Computed values

r2SCAN gives Ga2BeSr2Si [#187] a 300 K resistivity of 8-nm-wide square nanowires calculated with the r²SCAN functional of 52.1 μΩ·cm.
r2SCAN predicts that Pd2Mg2LiSb2 [#115] has a 300 K resistivity of 8-nm-wide square nanowires calculated with the r²SCAN functional of 39.6 μΩ·cm.
r2SCAN gives RbCu4PoS2 [P4/mmm] a 300 K resistivity of 8-nm-wide square nanowires calculated with the r²SCAN functional of 46.7 μΩ·cm.
r2SCAN gives InZnPdLi [#216] a 300 K resistivity of 8-nm-wide square nanowires calculated with the r²SCAN functional of 17.3 μΩ·cm.
r2SCAN gives VCaB4 [#191] a 300 K resistivity of 8-nm-wide square nanowires calculated with the r²SCAN functional of 27.8 μΩ·cm.
r2SCAN gives ThCr2Si2-type Ru2BaAs2 a 300 K resistivity of 8-nm-wide square nanowires calculated with the r²SCAN functional of 51.2 μΩ·cm.
r2SCAN predicts that AuPt3Li4H4 [#123] has a 300 K resistivity of 8-nm-wide square nanowires calculated with the r²SCAN functional of 4.9 μΩ·cm.
r2SCAN gives Pt2LaSrSb2 [#194] a 300 K resistivity of 8-nm-wide square nanowires calculated with the r²SCAN functional of 39.8 μΩ·cm.
r2SCAN gives SrAcPt2Sb2 [P-3m1] a 300 K resistivity of 8-nm-wide square nanowires calculated with the r²SCAN functional of 31.9 μΩ·cm.
r2SCAN gives CaF2-type Al2Pt a 300 K resistivity of 8-nm-wide square nanowires calculated with the r²SCAN functional of 17.1 μΩ·cm.
r2SCAN predicts that rock-salt YAs [Fm-3m] has a 300 K resistivity of 8-nm-wide square nanowires calculated with the r²SCAN functional of 132.9 μΩ·cm.
r2SCAN gives PtSr2H4 [#139] a 300 K resistivity of 8-nm-wide square nanowires calculated with the r²SCAN functional of 72.8 μΩ·cm.